formula	space group	theory	result
Cu$_3$GeTe$_4$	I$\bar{4}$2m, no. 121	r²SCAN+rVV10	elastic constant C$_{11}$ 79.5 GPa; elastic constant C$_{12}$ 51.9 GPa; elastic constant C$_{13}$ 52.5 GPa; elastic constant C$_{33}$ 79.3 GPa; elastic constant C$_{44}$ 30.4 GPa; elastic constant C$_{66}$ 28.6 GPa
Ba3GaS4Br	Pnma	r²SCAN with spin–orbit coupling	spin-orbit-induced spin splitting in the valence band 0.00 meV; valence-band spin-splitting constant 0.00 eV Å; conduction band spin-splitting energy 0.00 meV; spin-splitting parameter α of the conduction band 0.00 eV Å
HfZr9Zn2	P4/mmm	r²SCAN	real dielectric function ε$_1$(633 nm) -6.4; imaginary part of the dielectric function at 633 nm 20
Ca$_6$Ag$_3$Ge$_5$	Cm, no. 8	r²SCAN	Ge–Ge nearest-neighbor distance 2.55 angstrom; shortest Ag–Ge bond length 2.62 angstrom; shortest Ca–Ag bond length 3.09 angstrom; shortest Ca–Ge bond length 3.09 angstrom
Ag2ZnIn2S5	Cm	r²SCAN	modulus of rigidity 18.2 GPa; Young's modulus 49.8 GPa; Poisson's ratio ν 0.37; density ρ 4.75 g/cm3; bulk modulus B 61.9 GPa; universal anisotropy 1.2
GdB$_6$	Pm$\bar{3}$m, no. 221	r²SCAN	wavelength at the reflectance minimum 590 nm; R$_{min}$ at the reflectivity dip 12 %
Hf$_3$In$_5$	Cmmm, no. 65	r²SCAN	interband part of Im ε(ω) at a photon energy of 3 eV 19; interband part of Im ε(ω) at a photon energy of 5 eV 10
La3MoO6	R-3	r²SCAN+U	O 2p electron count per atom (filled states) 4.8; mean energy of the filled oxygen 2p states measured from the valence band edge -3.01 eV
Tl2In3Br5	C2/m	r²SCAN+rVV10	energy separation between the two highest valence bands 0.82 eV
ThCoGeN	P4/nmm, no. 129	r²SCAN	magnitude of the Co spin magnetic moment with spin-orbit coupling 1.31 μB
HfRu$_3$Al$_2$	P4/mmm, no. 123	r²SCAN	EFG tensor eigenvalue V$_{zz}$ for Hf -2.34 ×10²¹ V/m²; EFG asymmetry parameter η at the Hf site 0.00; Hf quadrupolar coupling constant C$_Q$ (absolute value) 190 MHz; frequency of the uppermost Hf NQR line 40.8 MHz; EFG tensor eigenvalue V$_{zz}$ for Al -0.48 ×10²¹ V/m²; EFG asymmetry parameter η at the Al site 0.00
Hf$_3$Co$_2$Ni	Cmmm, no. 65	r²SCAN	resistivity × MFP, worst axis 49.1 ×10⁻¹⁶ Ω m²; current spin polarisation P -5 %
C$_{22}$H$_{24}$N$_4$O$_4$Zn	P$\bar{1}$, no. 2	r²SCAN+rVV10	elastic constant C$_{11}$ 37.4 GPa; elastic constant C$_{12}$ 12.7 GPa; elastic constant C$_{13}$ 18.9 GPa; elastic constant C$_{22}$ 14.4 GPa; elastic constant C$_{23}$ 9.1 GPa; elastic constant C$_{33}$ 21.6 GPa
Ba$_2$AgIn$_3$	Cm, no. 8	r²SCAN	intraband plasma frequency 2.80 eV; RMS Fermi velocity 3.90 ×10⁵ m/s; resistivity–mean free path product (ρλ) 28.8 ×10⁻¹⁶ Ω m²; smallest intraband plasma frequency 2.19 eV; ω$_p$,max 3.34 eV; ρλ product along the best axis 20.5 ×10⁻¹⁶ Ω m²
Nb$_2$MnRh$_3$	Cmmm, no. 65	r²SCAN	real dielectric function ε$_1$(633 nm) 7.0; imaginary part of the dielectric function at 633 nm 36
Ca$_2$IrAl$_3$	P6$_3$/mmc, no. 194	r²SCAN	g(E$_F$) 0.46 per eV per atom
Sr$_3$Ca$_5$Mn$_4$Fe$_4$O$_{24}$	Cm, no. 8	r²SCAN+U	volume 11 A^3/atom
Na$_2$CeNpBr$_8$	P$\bar{1}$, no. 2	r²SCAN+U	shortest Np–Br bond length 2.86 angstrom; shortest Ce–Br bond length 2.87 angstrom; shortest Na–Br bond length 2.94 angstrom
TbPtSi	Pnma, no. 62	r²SCAN	mean Tb Bader volume 15.8 Å^3; mean Pt Bader volume 24.4 Å^3; mean Si Bader volume 15.9 Å^3
Dy1 K3 O7 Si2	#193	r²SCAN	Pugh's ductility index (B/G) 1.90; longitudinal wave velocity 6.68 km s⁻¹; transverse sound velocity 3.71 km s⁻¹; Debye-averaged speed of sound 4.14 km s⁻¹; Θ$_D$ 494 K; amorphous limit of the lattice thermal conductivity 1.3 W/(m·K)
Mg$_3$Ag$_2$Ga$_4$	C2/m, no. 12	r²SCAN	modulus of rigidity 23.5 GPa; Young's modulus 63.2 GPa; Poisson's ratio ν 0.34; density ρ 5.67 g/cm3; bulk modulus B 63.9 GPa; universal anisotropy 1.6
HfCo$_2$Pd	P4/mmm, no. 123	r²SCAN	Co–Co nearest-neighbor distance 2.69 angstrom; shortest Hf–Pd bond length 2.69 angstrom
Sc$_2$MoGe$_2$	P4/mbm, no. 127	r²SCAN	resistivity × MFP, worst axis 49.9 ×10⁻¹⁶ Ω m²
SrAu$_8$Zn$_4$	I4/mmm, no. 139	r²SCAN	B$_0$ 112 GPa
Cs2CdBr4	Pnma	r²SCAN+rVV10	electron mass parallel to the b-axis 0.41 m0; effective electron mass in the a direction 0.43 m0; conduction-band effective mass along c 0.48 m0
Cs$_3$Hg$_2$Br$_5$Cl$_2$	I4/mmm, no. 139	r²SCAN+rVV10	ab-plane effective electron mass 0.26 m0; conduction-band effective mass along c 2.7 m0
CsAgPaTe3	P21/m	r²SCAN+rVV10	electron effective mass m$_n$* (density of states) 11 m0; effective DOS N$_c$ (T = 300 K) 8.7e+20 cm⁻³; splitting between the lowest CB and the next like-spin CB 0.04 eV; m*$_{DOS}$,h 17 m0; effective density of states in the valence band at 300 K 1.8e+21 cm⁻³; energy offset ΔE to the next same-spin valence band 0.03 eV
Na$_4$MgNi$_4$O$_{10}$	P1, no. 1	r²SCAN+U	E_above_hull 11 meV per atom; density ρ 4.39 g/cm3
Sc6CoGa2	P-62m	r²SCAN	mean Sc Bader volume 14.0 Å^3; mean Co Bader volume 32.3 Å^3; mean Ga Bader volume 33.6 Å^3
V2WSi6	C222	r²SCAN	volume 13 A^3/atom
Ba$_2$Ga$_2$Sn	C2/m, no. 12	r²SCAN	total magnetic moment per atom 0.0 μB per atom
Ba$_2$Ag$_5$CmS$_6$	C2/m, no. 12	r²SCAN	electron effective mass m$_n$* (density of states) 0.71 m0; effective DOS N$_c$ (T = 300 K) 1.5e+19 cm⁻³; splitting between the lowest CB and the next like-spin CB 0.42 eV; m$_h$* 1.1 m0; m*$_{DOS}$,h 1.2 m0; effective density of states in the valence band at 300 K 3.2e+19 cm⁻³